## MgCu2O3 [Pmmn], (010) surface, 9.5 Å film
PBE results
work function: 5.44 eV

## PtAu [P-6m2], (11-20)-oriented surface, d_slab = 7.0 Å
PBEsol results
work function: 5.18 eV

## TiSnSe [P3m1], (11-20)-oriented surface, d_slab = 6.7 Å
LDA results
work function: 4.53 eV

## AuPdSn2, (11-20)-oriented film, ≈8-Å-thick layer
r2SCAN results
work function: 4.47 eV

## MnP-type MoAs [Pnma], (100) surface, 9.1 Å film
r2SCAN results
work function: 4.83 eV

## Li2ZnGe [F-43m], (110) surface, 4.3 Å film
PBEsol results
work function: 3.19 eV

## ordered Hf0.5Zr0.5S1.5Te0.5 [Cm], 2D sheet, N = 3 layers
rVV10 results
remark: doubtful
work function: 5.14 eV

## titanium digermanide (TiGe2), (001)-oriented film, approx. thickness 11 Å, Nb instead of the outermost Ti
PBE results
work function: 4.15 eV